Calculated properties

When Ta(C2H4)F4 adsorbed on Al-terminated Al3Ta(110) is calculated with rev-vdW-DF2 (remark: some starts fell apart, so it may be short-lived), the longest Ta-F bond length in the adsorbate is 2.24 angstrom.